DFT results

Compound, Space group, Functional, Remark, Result
ordered Ge0.25Si0.75O2, No. 154, r²SCAN, signs depend on the cell's orientation, electrons' part of the Pockels coefficient (r11) -0.39 pm/V; electrons' part of the Pockels coefficient (r41) 0.00 pm/V
Ca3ZnO4, Pmn21, r²SCAN, signs depend on the cell's orientation, electrons' part of the Pockels coefficient (r33) -1.09 pm/V; electrons' part of the Pockels coefficient (r13) -0.02 pm/V; electrons' part of the Pockels coefficient (r23) -0.03 pm/V; electrons' part of the Pockels coefficient (r42) -0.03 pm/V; electrons' part of the Pockels coefficient (r51) -0.02 pm/V
SnB4S7, No. 31, r²SCAN, signs depend on the cell's orientation, electrons' part of the Pockels coefficient (r33) 1.22 pm/V; electrons' part of the Pockels coefficient (r13) -0.85 pm/V; electrons' part of the Pockels coefficient (r23) -0.51 pm/V; electrons' part of the Pockels coefficient (r51) -0.97 pm/V; electrons' part of the Pockels coefficient (r42) -0.55 pm/V
Be2Sn2As3P, No. 5, r²SCAN, signs depend on the cell's orientation, electrons' part of the Pockels coefficient (r61) -1.00 pm/V; electrons' part of the Pockels coefficient (r43) 1.21 pm/V; electrons' part of the Pockels coefficient (r41) 0.71 pm/V; electrons' part of the Pockels coefficient (r32) 1.22 pm/V; electrons' part of the Pockels coefficient (r12) -1.06 pm/V; electrons' part of the Pockels coefficient (r52) 0.78 pm/V